DFT results

With r²SCAN, we obtain for a Zn atom (bonded to 4 O; to 5 O without the defect; 2.39 Å from the defect) at an O vacancy (charge +2; the missing O was bonded to 1 In and 3 Zn; nearest metals Zn at 2.2 Å, In at 2.2 Å, Zn at 2.4 Å, Zn at 2.5 Å and Zn at 3.3 Å) in InGaZnO4 in the amorphous state (remark: not checked against measurements; a learned potential made the glass; without the cell's charged background, about 0.2 eV higher per unit of positive charge; with the core hole its sign may differ) an initial-state Zn 1s binding energy relative to the average for zinc in the defect-free film of -0.12 eV and an initial-state ΔBE(Zn 1s) vs. the same atom without the defect of 0.42 eV.